Computed values

## kesterite Cu2ZnSnS4(001) with a tetragonal CaHI(001) overlayer
r²SCAN+rVV10 with HSE06 band edges results
VBO (CaHI − Cu2ZnSnS4): -1.44 eV
CBO (CaHI − Cu2ZnSnS4): 1.15 eV

## hexagonal MoTe2(0001) with a cubic Mg2Ge(110) overlayer, fit 2
r²SCAN+rVV10 with HSE06 band edges results
VBO (Mg2Ge − MoTe2): 0.967 eV
CBO (Mg2Ge − MoTe2): 0.180 eV

## V(100)/1L-α-In2Se3 (octahedral In down) contact
r²SCAN+rVV10 with HSE06 band edges results
remark: the sheet didn't stay whole; this method failed a lab check: a barrier's change between two contacts, against spectra
n-type Schottky barrier: 0.110 eV
p-type Schottky barrier: 1.43 eV

## P4/mbm Hf3Si2(110) on Pm-3m KZnF3(110)
r²SCAN+rVV10 results
remark: this method failed a lab check: work of separation
interfacial work of separation: 2.32 J m-2

## D022 NbGa3(112) on top of tetragonal ZrO2(001)
r²SCAN+rVV10 results
shortest nearest-neighbour distance across the interface: 2.03 angstrom
interfacial dipole energy: -0.122 eV

## Ir(111) on LaInO3(001)
r²SCAN+rVV10 with HSE06 band edges results
n-type Schottky barrier: 1.98 eV

## Im-3m Nb(110) on R3m RbIO3(11-20)
r²SCAN+rVV10 with HSE06 band edges results
remark: this method failed a lab check: a barrier's change between two metals on one substrate
n-type Schottky barrier: 1.49 eV
p-type Schottky barrier: 2.10 eV

## hexagonal MoS2(0001) on top of orthorhombic AlGaN2(100) [wurtzite (11-20)]
r²SCAN+rVV10 results
interfacial work of separation: 0.381 J m-2
shortest nearest-neighbour distance across the interface: 2.99 angstrom
interfacial dipole energy: -0.177 eV

## Ru(0001) on Bi2O3(−101) (bismite structure)
r²SCAN+rVV10 with HSE06 band edges results
n-type Schottky barrier: 1.27 eV

## cubic K2O(110) on top of cubic HfPdSn(110)
r²SCAN+rVV10 results
interfacial work of separation: 2.47 J m-2
shortest nearest-neighbour distance across the interface: 1.96 angstrom
interfacial dipole energy: -4.76 eV

## cubic SiC2N4(100) on top of orthorhombic Ag3PS4(100)
r²SCAN+rVV10 results
interfacial work of separation: 1.19 J m-2
shortest nearest-neighbour distance across the interface: 2.17 angstrom
interfacial dipole energy: 1.37 eV

## NiTeO4 (P2_1/c, monoclinic)
r²SCAN+U results
ΔH_f: -1.22 eV per atom

## tetragonal Nb5Ge3(211) on top of fcc Cu(100), fit 2
r²SCAN+rVV10 results
interfacial work of separation: 3.28 J m-2
shortest nearest-neighbour distance across the interface: 2.35 angstrom
junction contact potential: -0.265 eV

## Pt3Ti on an amorphous HfO2 substrate
r2SCAN results
remark: a learned potential made the glass
vacuum work function of the separated metal slab: 4.45 eV
unrelaxed work of adhesion: 2.20 J m-2

## hexagonal Ta4AlC3(0001)/orthorhombic Sb2Se3(100)
r²SCAN+rVV10 with HSE06 band edges results
remark: this method failed a lab check: a barrier's change between two metals on one substrate
n-type Schottky barrier: 0.825 eV
p-type Schottky barrier: 0.516 eV

## monolayer PdSe2 on 1T-TaS2
r²SCAN+rVV10 results
rigid work of separation: 0.308 J m-2
sheet-to-surface distance: 3.00 angstrom
work function Φ of the contact: 5.19 eV

## orthorhombic RuSb2(110) on top of monoclinic ZrSe3(001)
r²SCAN+rVV10 results
interfacial work of separation: 0.506 J m-2
shortest nearest-neighbour distance across the interface: 2.77 angstrom
interfacial dipole energy: -0.811 eV

## cubic TaC(100) on top of hexagonal Ru(0001), fit 4
r²SCAN+rVV10 results
interfacial work of separation: 3.52 J m-2
shortest nearest-neighbour distance across the interface: 2.07 angstrom
junction contact potential: -1.42 eV

## tetragonal FePt(101) on top of CsCl-type NdHg(111)
r²SCAN+rVV10 results
interfacial work of separation: 2.74 J m-2
shortest nearest-neighbour distance across the interface: 2.48 angstrom
junction contact potential: 2.27 eV

## tetragonal Sn(100) on top of hexagonal ScB2(10-11)
r²SCAN+rVV10 results
interfacial work of separation: 1.78 J m-2
shortest nearest-neighbour distance across the interface: 2.34 angstrom
junction contact potential: 0.263 eV

## monoclinic TaAs2(20-1) on top of hexagonal Ru(10-10)
r²SCAN+rVV10 results
interfacial work of separation: 3.92 J m-2
shortest nearest-neighbour distance across the interface: 2.37 angstrom
junction contact potential: 0.339 eV

## rhombohedral Zr3O(10-11) on top of fcc Cu(100)
r²SCAN+rVV10 results
interfacial work of separation: 3.22 J m-2
shortest nearest-neighbour distance across the interface: 2.32 angstrom
junction contact potential: -1.43 eV

## P63/mmc Er(0001) on R-3m TlBiTe2(0001)
r²SCAN+rVV10 results
remark: this method failed a lab check: work of separation
interfacial work of separation: 1.83 J m-2

## tetragonal Sn(101)/cubic Rb2Te(111)
r²SCAN+rVV10 with HSE06 band edges results
remark: this method failed a lab check: a barrier's change between two metals on one substrate
n-type Schottky barrier: 1.06 eV
p-type Schottky barrier: 1.46 eV

## Sn(100) on NaCl(110) (rock salt structure)
r²SCAN+rVV10 with HSE06 band edges results
n-type Schottky barrier: 3.13 eV

## L12 ScRh3(100) on top of monoclinic NdS2(100)
r²SCAN+rVV10 results
remark: this method failed a lab check: work of separation
interfacial work of separation: 3.08 J m-2

## body-centered tetragonal In(101) on top of trigonal Ni2In3(0001)
r²SCAN+rVV10 results
interfacial work of separation: 1.58 J m-2
shortest nearest-neighbour distance across the interface: 2.65 angstrom
junction contact potential: -0.333 eV

## hexagonal Zr(10-11) on top of cubic SrS(100)
r²SCAN+rVV10 results
remark: this method failed a lab check: work of separation
interfacial work of separation: 1.19 J m-2

## I4/mmm Ba4Sb2O(001) on R-3c Al2O3(11-23)
r²SCAN+rVV10 with HSE06 band edges results
VBO (Ba4Sb2O − Al2O3): 4.40 eV
CBO (Ba4Sb2O − Al2O3): -2.84 eV

## tetragonal InBi(001) on top of hexagonal CrSb(0001)
r²SCAN+rVV10 results
interfacial work of separation: 1.57 J m-2
shortest nearest-neighbour distance across the interface: 2.70 angstrom
junction contact potential: 1.15 eV

## orthorhombic Ni2Ge(100) on top of rhombohedral KLaO2(10-14)
r²SCAN+rVV10 results
shortest nearest-neighbour distance across the interface: 1.92 angstrom
interfacial dipole energy: 2.50 eV

## hexagonal NbB2(0001)/cubic SrTiO3(100)
r²SCAN+rVV10 with HSE06 band edges results
remark: this method failed a lab check: a barrier's change between two metals on one substrate
n-type Schottky barrier: 0.147 eV
p-type Schottky barrier: 3.19 eV